DFT results

BaMg2Si2O7 in C2/c (+1.5% biaxial strain in the (001) plane) was studied in DFT-r2SCAN (remark: without LO-TO splitting), where its highest-frequency Γ mode without LO–TO splitting equals 1040 cm-1.